Calculated properties

Calculations on Sc4Nb3VSi4 (space group I-42m) with GGA-PBEsol (remark: doubtful: the cell and its end members may not have kept one structure) yield a ScNbSi–ScVSi mixing energy (P4/nmm endmembers as reference) of 7.167 meV per atom.